Ag$_{7}$Pd$_{2}$ [No. 189] was studied in GGA-PBEsol, where its formation enthalpy equals 0.0 eV per atom.
Rh$_{3}$ScY$_{2}$ [No. 123] was studied in PET-MAD-S 1.6 (machine-learned potential), where its formation enthalpy equals -0.9 eV per atom.
Within r²SCAN+SOC, Au$_{3}$Pd$_{4}$Ta$_{2}$ [No. 12] (remark: doubtful: it includes the strain energy of another functional's geometry) is found to have a formation enthalpy of -0.4 eV per atom.
Ga$_{3}$CuP$_{2}$Se$_{2}$ [No. 115] was studied in PET-OMAD-S (machine-learned potential), where its formation enthalpy equals -0.4 eV per atom.
Within r²SCAN, ordered Ir$_{3}$Sn$_{0.75}$Ge$_{0.25}$ [No. 111] is found to have a formation enthalpy of 0.0 eV per atom.
Within GGA-PBEsol, ordered Ba$_{1.5}$Ca$_{0.5}$Pt$_{3}$Cu [No. 160] is found to have a formation enthalpy of -0.6 eV per atom.
Al$_{8}$Ni$_{2}$PtAg$_{3}$Ir$_{2}$ [No. 38] was studied in r²SCAN, where its formation enthalpy equals -0.5 eV per atom.
BaSrAgBi [F-43m] was studied in r²SCAN, where its formation enthalpy equals -0.8 eV per atom.
La6NbO12 [R-3] was studied in MACE-MPA-0 (machine-learned potential), where its formation enthalpy equals -3.4 eV per atom.
Within LDA, PtHfSi [No. 62] is found to have a formation enthalpy of -1.2 eV per atom.
AuMn$_{2}$C [No. 166] was studied in TM (remark: doubtful: it includes the strain energy of another functional's geometry), where its formation enthalpy equals -0.1 eV per atom.
ordered Cd$_{0.2}$Zn$_{0.8}$Se$_{0.2}$Te$_{0.8}$ [No. 160] was studied in PBEsol+D3(BJ) (remark: doubtful: it includes the strain energy of another functional's geometry), where its formation enthalpy equals -0.3 eV per atom.